{"formula": "InGaZnO4 in the amorphous phase", "case": "O atom (bonded to 2 In and 1 Ga at 1.90 to 2.17 Å), melt-quench model no. 1, without defects", "xc": "r2SCAN with semicore states", "remark": "such values missed their lab check; a learned potential made the glass", "¹⁷O quadrupole coupling C_Q (eQV_zz/h) [MHz]": 5.20}